Computed values

Crystal; Case; Functional; Remark; ΔγGB (specific resistance change from the clean GB) [fΩ m²]; ASR (area-specific resistance) [fΩ m²]; Average electron reflection coefficient, incident from the (-2 -13 5) grain [%]; Average electron reflection coefficient, incident from the (-3 -3 2) grain [%]; Landauer–Büttiker conductance per unit area [×10¹⁵ S/m²]
bicrystal of bcc Mo with interstitial O at the asymmetric Σ33 33.6° boundary (-2 -13 5)∥(-3 -3 2); rank 57 among 90 sites, lowest MLIP energy first, solute density 0.72 nm⁻²; PBEsol + Landauer transport; the same calculation in r2SCAN missed its lab check on pure metals' clean boundaries; 0.058; 0.871; 52.6; 51.8; 0.5994